DFT results

We ran DFT (r2SCAN) on Sr2Pt4AgGe3 (space group P-4m2) and found that its principal EFG component V$_{zz}$ at the Sr site is 1.83 ×10²¹ V/m², its EFG asymmetry parameter η at the Sr site is 0.33, its size of the Sr NMR quadrupolar coupling C$_{Q}$ is 13.5 MHz, its highest pure quadrupole resonance frequency of strontium is 2.23 MHz, its principal EFG component V$_{zz}$ at the Ag site is 2.82 ×10²¹ V/m² and its EFG asymmetry parameter η at the Ag site is 0.00.
When TiBiSb (space group Ima2) is calculated with DFT (r2SCAN), the lightness (L*) is 80, the a* is 1, the color parameter b* is -1 and the C*$_{ab}$ is 1.